DFT results

cubic strontium dysprosium oxide SrDy2O4 (No. 227) / r²SCAN / a-axis lattice thermal conductivity at 600 K (r2SCAN, phonon BTE) 6.08 W m⁻¹ K⁻¹ / b-axis lattice thermal conductivity at 600 K from the Boltzmann transport equation with r2SCAN 6.08 W m⁻¹ K⁻¹ / c-axis lattice thermal conductivity at 600 K from the Boltzmann transport equation with r2SCAN 6.08 W m⁻¹ K⁻¹ / phonon mean free path at which the normalized cumulative κL reaches 0.5 (BTE with r2SCAN, T = 600 K) 63.0 nm / Tr(κL)/3 of the isotopically pure material at 600 K (BTE, r2SCAN functional) 6.11 W m⁻¹ K⁻¹ / four-phonon contribution to the total scattering rate of heat-carrying phonons at 600 K (BTE, r2SCAN) 7.0 %